Within r2SCAN meta-GGA, tetragonal Fe-Mo-Al compound Fe<sub>2</sub>MoAl [P4/mmm] is found to have a theoretical energy band gap of 0.0 eV.
Ta2AlC [R3m] was studied in r2SCAN meta-GGA, where its plasma frequency ω<sub>p</sub> equals 5.07 eV, its Fermi velocity v<sub>F</sub> (rms) equals 6.74 ×10⁵ m/s, its ρ·λ equals 13.9 ×10⁻¹⁶ Ω m², its smallest intraband plasma frequency equals 2.38 eV, its maximum Drude plasma frequency equals 5.98 eV and its product of resistivity and electron mean free path along the most favourable axis equals 10.2 ×10⁻¹⁶ Ω m².
K3Tl3PtO8 [R-3m] was studied in r2SCAN shifted to the HSE06 gap, where its theoretical absorption onset relative to the band gap equals 0.59 eV, its threshold energy for direct absorption of 10 per micrometer equals 3.29 eV, its direct-transition absorption coefficient α(589 nm) equals 0.00 per μm and its ideal solar conversion efficiency of a 0.5 micron thick PV cell without phonon-assisted absorption equals 7.0 %.
Within r2SCAN meta-GGA, cubic Y-Al compound Y<sub>3</sub>Al [Pm-3m] is found to have an incompressibility of 49 GPa.